Crystal	Method	Remark	Result
LaCuO<sub>2</sub>(01-12) [R-3m] on top of MoTe<sub>2</sub>(0001) [P6<sub>3</sub>/mmc]	r²SCAN+rVV10	-	work of separation 0.398 J/m²; shortest distance across 3.09 Å; interface dipole -0.174 eV
Fm-3m PbSe(110) on P3221 SiO2(01-11)	r²SCAN+rVV10	-	work of separation 0.257 J/m²; shortest distance across 2.13 Å; interface dipole -0.927 eV
P63/mmc NiAs(10-11) on Fd-3m ZnAl2S4(111), fit 2	r²SCAN+rVV10 with HSE06 band edges	this method failed a lab check: a barrier's change between two metals on one substrate	electron barrier 1.44 eV; hole barrier 1.97 eV
BN(100) [F-43m]/BiVO<sub>4</sub>(010) [Pbcn] heterointerface	r²SCAN+rVV10 with HSE06 band edges	-	valence offset (film less substrate) 1.59 eV; conduction offset (film less substrate) 3.83 eV
I4/mcm Pt3Ge(112) on I41/amd Mg2NF(101)	r²SCAN+rVV10	this method failed a lab check: work of separation	work of separation 1.79 J/m²
Nb<sub>2</sub>C(011) [Pnma] on top of RuAs<sub>2</sub>(010) [Pnnm]	r²SCAN+rVV10	-	shortest distance across 2.00 Å; interface dipole -1.02 eV
CuInSe<sub>2</sub>(101) [I-42d] on top of SiB<sub>3</sub>(010) [Imma]	r²SCAN+rVV10	-	work of separation 1.94 J/m²; shortest distance across 2.07 Å; interface dipole -0.801 eV
ZrO<sub>2</sub>(100) [P4<sub>2</sub>/nmc] on top of TiPtSn(110) [F-43m]	r²SCAN+rVV10	-	work of separation 1.87 J/m²; shortest distance across 1.80 Å; interface dipole -1.78 eV
CdS0.1875Se0.8125/InAs0.1875P0.75Sb0.0625 on GaSb(110)	HSE06 + spin-orbit coupling	this method failed a lab check: barrier for electrons	electron barrier from the first layer into the second -0.104 eV
Zn0.5625Mg0.4375Te/Hg0.5Zn0.5Te on Zn0.5625Mg0.4375Te(001)	HSE06 + spin-orbit coupling	-	electron barrier from the first layer into the second -1.04 eV; hole barrier from the first layer into the second -0.586 eV; computed first layer's gap 2.33 eV; computed second layer's gap 0.705 eV
Ru(0001) on Bi2O3(−101) (bismite structure)	r²SCAN+rVV10	this method failed a lab check: a work of adhesion's change between two substrates	work of separation 1.48 J/m²; work of adhesion (at most twice the metal's surface energy) 1.48 J/m²; contact angle 123 degrees
Al(111) [Fm-3m] on top of YTaO<sub>4</sub>(001) [P2/c]	r²SCAN+rVV10	this method failed a lab check: work of separation	work of separation 1.02 J/m²